Simulation summary

According to rSCAN, Al$_{4}$B$_{2}$As$_{5}$Sb [P3m1] (remark: doubtful: it includes the strain energy of another functional's geometry) has an energy of formation of -0.16 eV per atom.
According to RPA@r2SCAN, V$_{4}$RhPt [F$\bar{4}$3m] has an energy of formation of -0.25 eV per atom.
According to PET-OMat-S (machine-learned potential), InGa$_{6}$P$_{4}$Sb$_{3}$ [Cm] has an energy of formation of -0.22 eV per atom.
According to MACE-MPA-0 (machine-learned potential), zinc metasilicate (ZnSiO$_{3}$) [R3c] has an energy of formation of -2.15 eV per atom. Measurements on ZnSiO3 (phase not stated) find a formation enthalpy of -1260 kJ/mol (298 K).
According to PBEsol+D3(BJ), C$_{10}$H$_{4}$F$_{2}$O$_{2}$Te [Pnma] (remark: doubtful: it includes the strain energy of another functional's geometry) has an energy of formation of -0.19 eV per atom.
According to optPBE-vdW, Hf$_{3}$PAs [Cmcm] has an energy of formation of -0.78 eV per atom.
At the DFT-PBEsol level, CrRu3Co2 [Amm2] shows an energy of formation of 0.03 eV per atom.
At the rev-vdW-DF2 level, In$_{2}$Si$_{4}$O$_{11}$ [P$\bar{1}$] shows an energy of formation of -2.37 eV per atom.